Computed values

| Compound | Symmetry | System | Method | Remark | Result |
|---|---|---|---|---|---|
| MoWS4 | - | sheet, uniaxial strain εxx = -2%, x ∥ shortest lattice vector | HSE06@PBE | - | ionization potential 5.95 eV |
| NaAuSe | P4/nmm | - | revPBE | without LO-TO splitting | highest zone-center phonon 169 cm-1 |
| SnGeSi2O8 | P1, No. 1 | +3% (001) biaxial strain, out-of-plane dimension fixed | HSE06@PBE | - | theoretical smallest direct gap 4.859 eV |
| Li2TaVO6 | R-3 | - | DFT-r2SCAN | - | theoretical smallest direct gap 1.804 eV |
| CuCrTe2 | P4/mmm, No. 123 | - | DFT-PBEsol | - | density 7.355 g/cm³; mean distance to the nearest neighbour 2.754 Å; lattice constant a 3.898 Å; lattice constant c 5.509 Å; mean distance from the Cr site to its 6 nearest neighbours 2.756 Å |
| Ni3RuSi8 | P4/mmm, No. 123 | - | DFT-PBEsol | doubtful | density of states within about 0.4 eV of the Fermi level 0.252 states/eV per atom |
| GeSi3C3Sn | P3m1 | - | PET-OMat-S (machine-learned potential) | - | lowest optical phonon at the zone centre (negative if imaginary) 88.42 cm⁻¹ |
| CoRhLu | Imma, No. 74 | (001) in-plane biaxial strain of +1.5% | PET-OMat-S (machine-learned potential) | - | volume 16.1 Å³/atom |
| InYBa2Se5 | Cmc21, No. 36 | (001) in-plane biaxial strain of +3% | DFT-PBEsol | - | electron effective mass 0.20 m_e |
| YGaO3 | R-3 | R-3 order with 43% unlike pairs | DFT-PBEsol | - | density 5.662 g/cm³; mean distance to the nearest neighbour 2.037 Å; lattice constant a 5.409 Å; lattice constant c 28.70 Å |
| TiZr2HfO8 | I-42m, No. 121 | uniaxially strained by +1.6% along [001] | PET-MAD-S 1.6 (machine-learned potential) | - | volume 11.1 Å³/atom |
| GaInCu2O4 | P-3m1, No. 164 | (10-10) in-plane biaxial strain of +2% | DFT-PBE | - | theoretical smallest direct gap 0.687 eV |